Computed values

At the HSE06 hybrid DFT level, Na2InGaTe4 [Amm2] shows an electron effective mass of 0.18 m_0.
At the PET-OMat-S+D3(BJ) (machine-learned potential) level, Li2TeCl6 [P-31m] (P-31m order with 33% unlike pairs) shows a V/N of 21.1 Å^3/atom.
At the GGA-PBEsol level, Pd2Pb3 [P6_3/mmc] shows a DOS within ~0.2 eV of EF of 0.388 states/eV per atom, a polycrystalline shear modulus in the Voigt-Reuss-Hill approximation of 22.69 GPa, a Young's modulus (Voigt–Reuss–Hill average) of 62.36 GPa, a stiffness matrix element C11 of 103.7 GPa, a stiffness matrix element C12 of 68.78 GPa and a stiffness matrix element C13 of 71.12 GPa.
According to WC, B5Al3PSb7 [Pmm2] (-2.4% uniaxial strain along [100], other dimensions held) has a DOS within ~0.4 eV of EF of 0.097 states/eV per atom.
At the vdW-DF3-opt1 level, CaLaGaSn [Amm2] shows a DOS within ~0.2 eV of EF of 0.553 states/eV per atom and a ⟨vF⟩ of 3.003 10⁵ m/s.
At the DFT-LDA level, Sr2IrPtSi2 [P-4m2] shows a DOS within ~0.2 eV of EF of 0.335 states/eV per atom.
At the HSE06 hybrid DFT level, Pb3Hg2S5 [C2/m] shows a V/N of 25.2 Å^3/atom.
According to r2SCAN meta-GGA, ordered Sn1.25Si0.75Pb [P3m1] (at 1 GPa) has a V/N of 32.3 Å^3/atom.